First-principles data

Calculations on tin on the silicon site paired with fluorine on the oxygen site (Sn(Si)–F(O)) in alpha-quartz silica (charge 0, spin 1/2, about C1 symmetry, nucleus: O with 1 Si at 1.59 Å and 1 Sn at 1.93 Å, 1.93 Å from the atom with the most spin) with r2SCAN on HSE06 geometries (remark: in a test radical the isotropic part was over 25% off the all-electron value) yield a ¹⁷O isotropic hyperfine coupling constant of -82.6 MHz and an anisotropic ¹⁷O hyperfine coupling constant b (A∥ = a + 2b) of -18.1 MHz.